Cd1 Hg1 Se1 Te1 (R3m, no. 160), neutral Va(Hg) center, supercell size: 28 atoms; PBE; mean outward shift of the defect site's first shell of neighbours: -0.124 Å; largest shift of a host atom: 0.268 Å
rock-salt CdS (Fm-3m), neutral Cd vacancy, 32-atom cell; PBEsol; mean outward shift of the defect site's first shell of neighbours: 0.124 Å; largest shift of a host atom: 0.124 Å
W2PtCuAl8 (P4/mmm), neutral W vacancy (next to 8 Al and 2 Pt), 24-atom cell; r²SCAN; mean outward shift of the defect site's first shell of neighbours: -0.042 Å; largest shift of a host atom: 0.132 Å
MoSSe (P-6m2), neutral S vacancy, 24-atom cell; r²SCAN+D3(BJ); mean outward shift of the defect site's first shell of neighbours: -0.017 Å; largest shift of a host atom: 0.058 Å
C6 Cs2 Ir1 Li1 N6 (Fm-3m, no. 225), neutral N(C) center, supercell size: 32 atoms; PBEsol (remark: doubtful: the cell's symmetry or starting geometry may have kept it from a lower structure); mean outward shift of the defect site's first shell of neighbours: 0.038 Å; largest shift of a host atom: 0.190 Å
AgCuIn2S4 (I-4), neutral Ag vacancy, 32-atom cell; PBE; mean outward shift of the defect site's first shell of neighbours: -0.122 Å; largest shift of a host atom: 0.123 Å
tantalum niobium nitride (TaNbN) (P31m, no. 157), neutral Va(Ta) center, supercell size: 27 atoms; PBE; mean outward shift of the defect site's first shell of neighbours: 0.038 Å; largest shift of a host atom: 0.145 Å
Ga2 In2 S1 Se3 (P3m1, no. 156), neutral Va(Ga) center (site 2 of 2), supercell size: 32 atoms; PBE+D3(BJ); mean outward shift of the defect site's first shell of neighbours: -0.575 Å; largest shift of a host atom: 1.158 Å
ordered Ga0.5Al0.5As (P3m1, no. 156), neutral Va(As) center (site 4 of 6), supercell size: 48 atoms; PBEsol; mean outward shift of the defect site's first shell of neighbours: -0.235 Å; largest shift of a host atom: 0.631 Å
Ni2Si (Pnma), neutral Si-on-Ni antisite (site 1 of 2), 24-atom cell; PBEsol; mean outward shift of the defect site's first shell of neighbours: 0.002 Å; largest shift of a host atom: 0.206 Å
C1 N3 Ti4 (Cmmm, no. 65), neutral Va(C) center, supercell size: 32 atoms; PBE; mean outward shift of the defect site's first shell of neighbours: 0.102 Å; largest shift of a host atom: 0.132 Å
C1 Hf3 N2 (I4/mmm, no. 139), neutral N(C) center, supercell size: 30 atoms; r²SCAN; mean outward shift of the defect site's first shell of neighbours: 0.016 Å; largest shift of a host atom: 0.022 Å
lithium tantalum niobium oxide (Li2TaNbO6) (R3, no. 146), neutral Va(Ta) center, supercell size: 40 atoms; PBE; mean outward shift of the defect site's first shell of neighbours: 0.305 Å; largest shift of a host atom: 0.682 Å
magnesium zinc oxide (Mg5ZnO6) (Cmmm, no. 65), neutral Zn(Mg) center (site 2 of 3), supercell size: 24 atoms; PBEsol; mean outward shift of the defect site's first shell of neighbours: 0.024 Å; largest shift of a host atom: 0.029 Å
rucklidgeite (PbBi2Te4) (R-3m, no. 166), neutral Va(Pb) center, supercell size: 28 atoms; rVV10; mean outward shift of the defect site's first shell of neighbours: -0.059 Å; largest shift of a host atom: 0.291 Å
KBiS2 (R-3m), neutral Bi vacancy, 28-atom cell; r²SCAN; mean outward shift of the defect site's first shell of neighbours: 0.182 Å; largest shift of a host atom: 0.223 Å
SiGe (P3m1), neutral Ge vacancy (next to 4 Ge), 24-atom cell; PBE; mean outward shift of the defect site's first shell of neighbours: -0.239 Å; largest shift of a host atom: 0.328 Å
c-boron monoarsenide, neutral Va(B) center, supercell size: 32 atoms; PBE; mean outward shift of the defect site's first shell of neighbours: -0.012 Å; largest shift of a host atom: 0.012 Å
TaTi2SnSe8 (P2/m), neutral Se vacancy (site 3 of 4), 24-atom cell; PBE+D3(BJ); mean outward shift of the defect site's first shell of neighbours: 0.274 Å; largest shift of a host atom: 0.322 Å
Hg2 S4 Se1 Zn3 (Cm, no. 8), neutral Se(S) center (next to 1 Hg and 3 Zn), supercell size: 30 atoms; r²SCAN; mean outward shift of the defect site's first shell of neighbours: 0.087 Å; largest shift of a host atom: 0.124 Å
α-CdSO4 (Pmn21), neutral S-on-Cd antisite, 24-atom cell; PBEsol; mean outward shift of the defect site's first shell of neighbours: -0.034 Å; largest shift of a host atom: 0.259 Å
zirconium molybdenum sulfide (ZrMoS4) (Pmma, no. 51), neutral Va(Zr) center, supercell size: 24 atoms; PBE+D3(BJ); mean outward shift of the defect site's first shell of neighbours: -0.118 Å; largest shift of a host atom: 0.604 Å
PdNi intermetallic (C2/m, no. 12), neutral Va(Pd) center (next to 10 Ni and 2 Pd), supercell size: 24 atoms; PBEsol; mean outward shift of the defect site's first shell of neighbours: -0.051 Å; largest shift of a host atom: 0.092 Å
GST-124 (GeSb2Te4) (R-3m, no. 166), neutral Va(Ge) center, supercell size: 28 atoms; r²SCAN; mean outward shift of the defect site's first shell of neighbours: -0.051 Å; largest shift of a host atom: 0.508 Å